Computed values

low-density amorphous InGaZnO₄ (4.75 g/cm³), H atom (neighbours Ga at 1.71 Å (which has 4 O), In at 2.03 Å (5 O), In at 2.40 Å (5 O); nearest O at 2.49 and 2.50 Å) at interstitial H (charge -1; as H on metal; nearest metals Ga at 1.7 Å, In at 2.0 Å, In at 2.4 Å, In at 3.2 Å and Ga at 3.4 Å); LAK on r2SCAN geometries (remark: such values missed their lab check, which had only other elements; a learned potential made the glass; usually not the lowest form at this charge); quadrupole coupling C_Q of ²H: 0.046 MHz; field-gradient asymmetry η: 0.66